Simulation summary

1. Hf₄AuC₂N (No. 166): r2SCAN meta-GGA nearest-neighbour Hf–C distance 2.27 angstrom, nearest-neighbour Hf–N distance 2.31 angstrom, nearest-neighbour Hf–Au distance 2.92 angstrom
2. Ca₂CoIn₈ (No. 123): r2SCAN meta-GGA nearest-neighbour Co–In distance 2.71 angstrom, nearest-neighbour spacing d(In–In) 2.88 angstrom, nearest-neighbour Ca–In distance 3.25 angstrom
3. Y₂RuZn₁₆ (No. 160): r2SCAN meta-GGA nearest-neighbour spacing d(Zn–Zn) 2.51 angstrom, nearest-neighbour Ru–Zn distance 2.58 angstrom, nearest-neighbour Y–Ru distance 2.93 angstrom, nearest-neighbour Y–Zn distance 3.07 angstrom
4. FeRh8Pt2 (C2/m): r2SCAN meta-GGA nearest-neighbour spacing d(Rh–Rh) 2.63 angstrom, nearest-neighbour Fe–Rh distance 2.65 angstrom, nearest-neighbour Rh–Pt distance 2.69 angstrom
5. LiIrGe (No. 129): r2SCAN meta-GGA nearest-neighbour Ir–Ge distance 2.47 angstrom, nearest-neighbour Li–Ge distance 2.75 angstrom
6. Ti₃CO₃ (No. 11): r2SCAN meta-GGA nearest-neighbour Ti–O distance 1.94 angstrom, nearest-neighbour Ti–C distance 2.07 angstrom
7. CsBa₂SnS₄ (No. 63): r2SCAN+rVV10 nearest-neighbour Sn–S distance 2.45 angstrom, nearest-neighbour Ba–S distance 3.09 angstrom, nearest-neighbour Cs–S distance 3.70 angstrom
8. Er2Al3Ge4 (Cmce): r2SCAN meta-GGA nearest-neighbour Al–Ge distance 2.50 angstrom, nearest-neighbour Er–Ge distance 3.03 angstrom
9. MgZnCo4S8 (F-43m): r2SCAN meta-GGA nearest-neighbour Co–S distance 2.26 angstrom, nearest-neighbour Zn–S distance 2.34 angstrom, nearest-neighbour Mg–S distance 2.38 angstrom
10. Sc3Ni2Ga3 (P-62m): r2SCAN meta-GGA nearest-neighbour Ni–Ga distance 2.64 angstrom, nearest-neighbour Sc–Ni distance 2.64 angstrom
11. MgMnSb (No. 62): r2SCAN meta-GGA nearest-neighbour Mn–Sb distance 2.74 angstrom, nearest-neighbour Mg–Sb distance 2.90 angstrom
12. Hf₄PdAu (No. 123): r2SCAN meta-GGA nearest-neighbour Hf–Pd distance 2.88 angstrom, nearest-neighbour Hf–Au distance 2.96 angstrom
13. Y4SiAs2Se (I-4m2): r2SCAN meta-GGA nearest-neighbour Y–As distance 2.87 angstrom, nearest-neighbour Y–Si distance 2.90 angstrom, nearest-neighbour Y–Se distance 2.91 angstrom
14. Ra₂CrPaO₆ (No. 225): r2SCAN+U nearest-neighbour Cr–O distance 2.04 angstrom, nearest-neighbour Pa–O distance 2.18 angstrom, nearest-neighbour Ra–O distance 2.99 angstrom
15. CaRu2GeSi (I4mm): r2SCAN meta-GGA nearest-neighbour Ru–Si distance 2.35 angstrom, nearest-neighbour Ru–Ge distance 2.44 angstrom, nearest-neighbour Ca–Ru distance 3.20 angstrom
16. C₁₄H₂₀O₆ (No. 2): r2SCAN+rVV10 nearest-neighbour H–O distance 1.00 angstrom, nearest-neighbour C–H distance 1.09 angstrom, nearest-neighbour C–O distance 1.24 angstrom, nearest-neighbour spacing d(C–C) 1.36 angstrom
17. PdZn₁₅ (No. 187): r2SCAN meta-GGA nearest-neighbour spacing d(Zn–Zn) 2.64 angstrom, nearest-neighbour Pd–Zn distance 2.66 angstrom
18. Co₂Ir (No. 12): r2SCAN meta-GGA nearest-neighbour spacing d(Co–Co) 2.45 angstrom, nearest-neighbour Co–Ir distance 2.58 angstrom
19. Ba₂PuHfN₄ (No. 99): r2SCAN meta-GGA nearest-neighbour Hf–N distance 1.98 angstrom, nearest-neighbour Pu–N distance 2.11 angstrom, nearest-neighbour Ba–N distance 2.64 angstrom
20. NiIrGaAl (P4mm): r2SCAN meta-GGA nearest-neighbour Ni–Ga distance 2.48 angstrom, nearest-neighbour Ni–Al distance 2.51 angstrom, nearest-neighbour Ir–Al distance 2.57 angstrom
21. Ba₁₂PtAg₆ (No. 148): r2SCAN meta-GGA nearest-neighbour Ba–Pt distance 3.11 angstrom, nearest-neighbour Ba–Ag distance 3.28 angstrom
22. Lu₆Si₄O₁₇ (No. 13): r2SCAN meta-GGA nearest-neighbour Si–O distance 1.62 angstrom, nearest-neighbour Lu–O distance 2.17 angstrom
23. Na₃FeH₇ (No. 136): r2SCAN meta-GGA nearest-neighbour Fe–H distance 1.51 angstrom, nearest-neighbour Na–H distance 2.18 angstrom
24. CaMoNiP₂ (No. 119): r2SCAN meta-GGA nearest-neighbour Mo–P distance 2.32 angstrom, nearest-neighbour Ni–P distance 2.32 angstrom, nearest-neighbour Ca–P distance 3.17 angstrom